| formula | system | functional | remark | result |
|---|---|---|---|---|
| amorphous Si₃N₄ with surface densities of 4.3 NH₂ and 4.3 NH per nm² | reaction [C5H7O2]* + HfCp2Me2 → Me* + [C5H7O2]Hf(C5H5)2Me (HfCp2Me2 = bis(cyclopentadienyl)dimethylhafnium) at a full inhibitor layer of acetylacetone (enol) (bound by Hacac + NH2* → C5H7O2* + NH3; 3.4 per nm²), less one molecule per cell,, 1.16 nm² periodic slab model | optB88-vdW//r²SCAN+rVV10 | not checked against measurements; from a constrained structure, not a true saddle; its edge-sharing tetrahedra may be unusually reactive; one patch of a glass that a learned potential made; the slab has a lower form | ΔETS (vs. separated reactants) 3.31 eV; ΔE‡ (from the adsorbed state) 4.34 eV |
| non-crystalline HfO₂ with 6.7 surface OH groups per square nanometer | reaction O-[C3H9Si]* + HfCl4 → O-HfCl3* + [C3H9Si]Cl at a full inhibitor layer of (dimethylamino)trimethylsilane (bound by SiMe3(NMe2) + H* → SiC3H9* + C2H7N; 2.5 per nm²), less one molecule per cell,, 1.19 nm² periodic slab model | ωB97M-V//r²SCAN+rVV10 | not checked against measurements; one patch of a glass that a learned potential made | ΔETS (vs. separated reactants) -0.30 eV; ΔE‡ (from the adsorbed state) 2.31 eV; reaction energy with the products still adsorbed, referenced to the separated reactants -1.31 eV; overall energy change of reaction from isolated reactants to isolated products -0.58 eV |
| clean Ru(0001) surface | reaction Hf(NMe2)4 → C8H23HfN4* + H* (by C-H scission; Hf(NMe2)4 = tetrakis(dimethylamido)hafnium) at a full inhibitor layer of methanethiol (bound by MeSH → CH3S* + ½ H2; 6.3 per nm²), 1.57 nm² periodic slab model | r²SCAN+rVV10 | not checked against measurements | ΔETS (vs. separated reactants) 0.96 eV; ΔE‡ (from the adsorbed state) 1.69 eV; ΔE‡ shift of the TS level by the inhibitor (inhibited − uninhibited, best site on each) 4.53 eV; reaction energy with the products still adsorbed, referenced to the separated reactants 0.22 eV |
| non-crystalline SiO₂ with 4.1 surface OH groups per square nanometer | reaction Ru(C6H6)(chd) → Ru(C6H6)* + chd (Ru(C6H6)(chd) = (benzene)(1,3-cyclohexadiene)ruthenium) at a full inhibitor layer of acetic acid (bound by AcOH + OH* → C2H3O2* + H2O; 3.4 per nm²), 1.45 nm² periodic slab model | rev-vdW-DF2//r²SCAN+rVV10 | not checked against measurements; from a constrained structure, not a true saddle; one patch of a glass that a learned potential made; the constraint may raise the top; the products lie above the transition state; the slab has a lower form | ΔETS (vs. separated reactants) 2.48 eV; ΔE‡ shift of the TS level by the inhibitor (inhibited − uninhibited, best site on each) 1.75 eV |
| bare W(110) | reaction [C6H13S]* + HfCp(NMe2)3 → NMe2* + [C6H13S]Hf(C5H5)(NMe2)2 (HfCp(NMe2)3 = (cyclopentadienyl)tris(dimethylamido)hafnium) at a full inhibitor layer of hexanethiol (bound by HexSH → C6H13S* + ½ H2; 6.1 per nm²), less one molecule per cell,, 1.48 nm² cell | rev-vdW-DF2//r²SCAN+rVV10 | not checked against measurements; from a constrained structure, not a true saddle; the reference layer relaxed to a lower form | ΔETS (vs. separated reactants) 7.01 eV; ΔE‡ (from the adsorbed state) 7.69 eV |
| amorphous Al2O3 with 7.2 OH per nm² | reaction O-H* + MoOF4 → O-MoOF3* + HF at a full inhibitor layer of aniline (bound by aniline + OH* → C6H6N* + H2O; 4.5 per nm²), less one molecule per cell,, 1.11 nm² cell | HSE06-D3(BJ)//r²SCAN+rVV10 | not checked against measurements; a higher saddle may lie on the way; one patch of a glass that a learned potential made; the slab has a lower form | ΔETS (vs. separated reactants) 0.57 eV; ΔE‡ shift of the TS level by the inhibitor (inhibited − uninhibited, best site on each) 1.90 eV |
| non-crystalline Ta₂O₅ with 4.7 surface OH groups per square nanometer | reaction MoO2Br2 → MoO2Br* + Br*, 1.27 nm² periodic slab model | ωB97M-V//r²SCAN+rVV10 | r2SCAN+rVV10 missed its lab check on barriers; a higher saddle may lie on the way; one patch of a glass that a learned potential made; other bonds change too; the saddle may be that of another motion; the slab has a lower form | ΔETS (vs. separated reactants) -1.45 eV |
| clean TiN(100) surface | reaction Ru(tmm)(CO)3 → Ru(tmm)(CO)2* + CO* (Ru(tmm)(CO)3 = tricarbonyl(trimethylenemethane)ruthenium) at a full inhibitor layer of butyltrihydroxysilane (bound by Si(nBu)(OH)3 → SiC4H11O3* + ½ H2; 5.6 per nm²), 1.78 nm² periodic slab model | r²SCAN+rVV10 | not checked against measurements; a surface atom is drawn up, over an unknown barrier; from a constrained structure, not a true saddle | ΔETS (vs. separated reactants) 9.49 eV; ΔE‡ shift of the TS level by the inhibitor (inhibited − uninhibited, best site on each) 10.26 eV |